{"formula": "cubic magnesium tungsten nitride (Mg3WN4)", "sg": "P-43m, no. 215", "xc": "r²SCAN+rVV10", "E_f [eV/atom]": -1.05}
{"formula": "cubic Pa-Co-Ga compound PaCo2Ga", "sg": "Fm-3m, no. 225", "case": "(331) slab", "xc": "DFT (r2SCAN)", "remark": "perhaps lowered by a distortion", "surface energy σ [J/m2]": 1.37}
{"formula": "tetragonal barium strontium calcium silicide (Ba5Sr3Ca8Si8)", "sg": "P4mm, no. 99", "xc": "an optimally tuned hybrid (PBE-based)", "tuned amount of Fock exchange in the short range [%]": 14.4, "spread Ω of the Wannier function used in the optimal tuning [Å²]": 5.70}
{"formula": "trigonal zinc tin diphosphide", "sg": "P31m, no. 157", "xc": "hybrid DFT (HSE06)", "theoretical VBM–CBM gap [eV]": 1.34, "measured": "ZnSnP2 (I-42d): band gap = 1.45 eV (298 K)"}